Simulation summary

Task: estimate the DFT (r2SCAN) result for an H atom (neighbours Ga at 1.56 Å (which has 3 O); nearest O at 2.70 and 2.84 Å) at an O vacancy holding one H (charge 0; as H on metal; the missing O was bonded to 2 In and 1 Ga; nearest metals Ga at 1.7 Å, In at 2.7 Å, Zn at 3.3 Å, Ga at 3.3 Å and In at 3.4 Å) in a-InGaZnO4 (low density, 4.75 g/cc) (remark: a learned potential made the glass).
Answer: net s spin on the atom (in its PAW sphere) 0.001 electrons

Q: What does LAK on r²SCAN geometries give for an In atom (neighbours O at 2.07, 2.10, 2.13, 2.14 and 2.36 Å; nearest metal Ga at 3.13 Å; 4.28 Å from the defect) at an O vacancy (charge +1; the missing O was bonded to 1 In, 1 Ga and 2 Zn; nearest metals Zn at 1.8 Å, In at 2.0 Å, Zn at 2.3 Å, Ga at 2.5 Å and Zn at 3.2 Å) in amorphous In-Ga-Zn-O (In:Ga:Zn = 1:1:2) (remark: a learned potential made the glass; it may ionize in a larger cell; this form is never the stable one in HSE06)?
A: The net s spin on the atom (in its PAW sphere) is 0.002 electrons, the net p spin on the atom (in its PAW sphere) is 0.000 electrons and the net d spin on the atom (in its PAW sphere) is 0.000 electrons.

Task: estimate the LAK on r²SCAN geometries result for an O atom (neighbours Ga at 1.85 Å (which has 4 O), Zn at 2.00 Å (5 O), In at 2.24 Å (5 O); 2.35 Å from the defect) at an O vacancy holding one H (charge 0; as H on metal; the missing O was bonded to 3 In and 1 Ga; nearest metals In at 1.8 Å, In at 1.9 Å, In at 2.5 Å, In at 3.3 Å and In at 3.4 Å) in amorphous In-Ga-Zn-O (In:Ga:Zn = 4:1:1) (remark: a learned potential made the glass; it may ionize in a larger cell; this form is never the stable one in HSE06).
Answer: net s spin on the atom (in its PAW sphere) 0.007 electrons and net p spin on the atom (in its PAW sphere) 0.062 electrons

Task: estimate the HSE06 on r²SCAN geometries result for an O atom (neighbours Ga at 1.85 Å (which has 5 O), Ga at 2.03 Å (4 O), Zn at 2.04 Å (5 O), In at 2.15 Å (6 O); 2.8 Å from the defect) at an O vacancy (charge +1; the missing O was bonded to 2 Ga; nearest metals Ga at 1.9 Å, Ga at 2.4 Å, Zn at 2.7 Å, Ga at 2.9 Å and Zn at 3.0 Å) in amorphous In-Ga-Zn oxide (In:Ga:Zn = 1:4:1) (remark: a learned potential made the glass; this form is never the stable one in HSE06).
Answer: net s spin on the atom (in its PAW sphere) 0.009 electrons and net p spin on the atom (in its PAW sphere) 0.044 electrons

Q: What does LAK on r²SCAN geometries give for an In atom (neighbours O at 2.15, 2.15, 2.15 and 2.31 Å; H at 2.19 Å; nearest metal Ga at 2.89 Å; 1.83 Å from the defect) at an O vacancy holding one H (charge 0; as H on metal; the missing O was bonded to 1 In, 2 Ga and 1 Zn; nearest metals In at 1.8 Å, Ga at 2.0 Å, Zn at 2.2 Å, Ga at 2.5 Å and Ga at 3.5 Å) in amorphous In-Ga-Zn-O (In:Ga:Zn = 3:2:1) (remark: a learned potential made the glass; it may ionize in a larger cell; this form is never the stable one in HSE06)?
A: The net s spin on the atom (in its PAW sphere) is 0.041 electrons, the net p spin on the atom (in its PAW sphere) is 0.035 electrons and the net d spin on the atom (in its PAW sphere) is 0.009 electrons.

Q: What does LAK on r²SCAN geometries give for an O atom (neighbours Ga at 1.81 Å (which has 4 O), Ga at 1.82 Å (3 O), Zn at 2.00 Å (5 O); 3.13 Å from the defect) at an O vacancy (charge +1; the missing O was bonded to 2 Ga and 1 Zn; nearest metals Ga at 1.9 Å, Zn at 2.2 Å, Ga at 2.9 Å, Ga at 3.0 Å and Ga at 3.6 Å) in a-GaZnO (Ga:Zn = 1:1) (remark: a learned potential made the glass; this form is never the stable one in HSE06)?
A: The net s spin on the atom (in its PAW sphere) is 0.005 electrons and the net p spin on the atom (in its PAW sphere) is 0.089 electrons.

Task: estimate the HSE06 on r²SCAN geometries result for an In atom (neighbours O at 2.12, 2.15, 2.19, 2.24 and 2.51 Å; nearest metal Ga at 2.97 Å; 3.71 Å from the defect) at an O vacancy (charge +1; the missing O was bonded to 1 In and 2 Ga; nearest metals Ga at 1.7 Å, In at 1.9 Å, Ga at 2.3 Å, In at 2.7 Å and Ga at 3.5 Å) in a-InGaO (In:Ga = 1:2) (remark: a learned potential made the glass; this form is never the stable one in HSE06).
Answer: net s spin on the atom (in its PAW sphere) 0.031 electrons, net p spin on the atom (in its PAW sphere) 0.016 electrons and net d spin on the atom (in its PAW sphere) 0.006 electrons

Q: What does DFT (r2SCAN) give for an O atom (neighbours Ga at 1.89 Å (which has 4 O), In at 2.20 Å (5 O), In at 2.24 Å (5 O); 2.34 Å from the defect) at an O vacancy (charge +1; the missing O was bonded to 3 In; nearest metals In at 2.0 Å, In at 2.2 Å, In at 2.8 Å, Ga at 3.3 Å and Ga at 3.9 Å) in amorphous In-Ga-Zn-O (In:Ga:Zn = 1:2:1) (remark: a learned potential made the glass; this form is never the stable one in HSE06)?
A: The net s spin on the atom (in its PAW sphere) is 0.008 electrons and the net p spin on the atom (in its PAW sphere) is 0.050 electrons.

Q: What does HSE06 on r²SCAN geometries give for a Ga atom (neighbours O at 1.85, 1.90, 1.94, 1.97 and 2.08 Å; nearest metal Ga at 2.91 Å; 5.39 Å from the defect) at an O vacancy (charge +1; the missing O was bonded to 2 Ga and 2 Zn; nearest metals Ga at 2.2 Å, Ga at 2.3 Å, Zn at 2.4 Å, Zn at 2.6 Å and Ga at 3.5 Å) in a-GaZnO (Ga:Zn = 2:1) (remark: a learned potential made the glass; this form is never the stable one in HSE06)?
A: The net s spin on the atom (in its PAW sphere) is 0.002 electrons, the net p spin on the atom (in its PAW sphere) is 0.002 electrons and the net d spin on the atom (in its PAW sphere) is 0.000 electrons.

Task: estimate the HSE06 on r²SCAN geometries result for an O atom (neighbours Ga at 1.83 Å (which has 4 O), Ga at 1.93 Å (5 O), Ga at 1.96 Å (4 O); 1.99 Å from the defect) at an O vacancy (charge +1; the missing O was bonded to 3 Ga; nearest metals Ga at 1.6 Å, Ga at 1.9 Å, Ga at 2.3 Å, Ga at 3.0 Å and Ga at 3.7 Å) in amorphous Ga2O3 (remark: a learned potential made the glass; this form is never the stable one in HSE06).
Answer: net s spin on the atom (in its PAW sphere) 0.008 electrons and net p spin on the atom (in its PAW sphere) 0.046 electrons

Task: estimate the DFT (r2SCAN) result for an In atom (neighbours O at 2.13, 2.20, 2.21, 2.23, 2.23 and 2.25 Å; nearest metal Zn at 3.08 Å; 4.31 Å from the defect) at interstitial H (charge 0; as H on metal; nearest metals Zn at 1.7 Å, In at 2.5 Å, Ga at 2.6 Å, In at 2.7 Å and In at 2.7 Å) in amorphous In-Ga-Zn-O (In:Ga:Zn = 2:1:1) (remark: a learned potential made the glass; this form is never the stable one in HSE06).
Answer: net s spin on the atom (in its PAW sphere) -0.002 electrons, net p spin on the atom (in its PAW sphere) 0.000 electrons and net d spin on the atom (in its PAW sphere) 0.001 electrons

Task: estimate the DFT (r2SCAN) result for an O atom (neighbours Ga at 1.82 Å (which has 4 O), Zn at 2.00 Å (5 O), In at 2.19 Å (5 O); 2.64 Å from the defect) at an O vacancy (charge +1; the missing O was bonded to 1 Ga and 2 Zn; nearest metals Zn at 1.7 Å, Ga at 1.7 Å, Zn at 2.3 Å, Zn at 2.6 Å and Ga at 3.3 Å) in amorphous In-Ga-Zn-O (In:Ga:Zn = 1:3:6) (remark: a learned potential made the glass; this form is never the stable one in HSE06).
Answer: net s spin on the atom (in its PAW sphere) 0.004 electrons and net p spin on the atom (in its PAW sphere) 0.050 electrons

Q: What does LAK on r²SCAN geometries give for a Ga atom (neighbours O at 1.82, 1.83 and 1.88 Å; nearest metal Ga at 3.04 Å; 1.84 Å from the defect) with the most spin in its sphere at an O vacancy (charge +1; the missing O was bonded to 1 Ga and 2 Zn; nearest metals Ga at 1.8 Å, Zn at 2.0 Å, Zn at 2.2 Å, In at 2.9 Å and Ga at 3.4 Å) in amorphous In-Ga-Zn-O (In:Ga:Zn = 5:1:3) (remark: a learned potential made the glass; this form is never the stable one in HSE06)?
A: The net s spin on the atom (in its PAW sphere) is 0.048 electrons, the net p spin on the atom (in its PAW sphere) is 0.069 electrons and the net d spin on the atom (in its PAW sphere) is 0.010 electrons.

Task: estimate the LAK on r²SCAN geometries result for a Zn atom (neighbours O at 1.92, 1.95, 1.98 and 1.99 Å; nearest metal Ga at 2.86 Å; 4.09 Å from the defect) at an O vacancy holding one H (charge 0; as H on metal; the missing O was bonded to 3 Ga; nearest metals Ga at 1.7 Å, Ga at 2.0 Å, Ga at 2.1 Å, Ga at 3.4 Å and Ga at 3.6 Å) in amorphous In-Ga-Zn oxide (In:Ga:Zn = 1:3:2) (remark: a learned potential made the glass; this form is never the stable one in HSE06).
Answer: net s spin on the atom (in its PAW sphere) 0.003 electrons, net p spin on the atom (in its PAW sphere) 0.003 electrons and net d spin on the atom (in its PAW sphere) 0.001 electrons

Q: What does LAK on r²SCAN geometries give for a Ga atom (neighbours O at 1.81, 1.83 and 1.86 Å; nearest metal Ga at 2.76 Å; 1.86 Å from the defect) at an O vacancy (charge +1; the missing O was bonded to 3 Ga; nearest metals Ga at 1.5 Å, Ga at 1.9 Å, Ga at 2.2 Å, Ga at 3.2 Å and Ga at 3.6 Å) in a-GaZnO (Ga:Zn = 5:1) (remark: a learned potential made the glass; this form is never the stable one in HSE06)?
A: The net s spin on the atom (in its PAW sphere) is 0.049 electrons, the net p spin on the atom (in its PAW sphere) is 0.077 electrons and the net d spin on the atom (in its PAW sphere) is 0.016 electrons.

Task: estimate the DFT (r2SCAN) result for an In atom (neighbours O at 2.05, 2.06, 2.19, 2.24 and 2.30 Å; nearest metal Zn at 3.06 Å; 4.37 Å from the defect) at an O vacancy (charge +1; the missing O was bonded to 1 Ga and 2 Zn; nearest metals Ga at 1.8 Å, Zn at 2.0 Å, Zn at 2.3 Å, Zn at 3.1 Å and Zn at 3.1 Å) in amorphous In-Ga-Zn-O (In:Ga:Zn = 1:1:4) (remark: a learned potential made the glass; this form is never the stable one in HSE06).
Answer: net s spin on the atom (in its PAW sphere) 0.002 electrons, net p spin on the atom (in its PAW sphere) 0.002 electrons and net d spin on the atom (in its PAW sphere) 0.000 electrons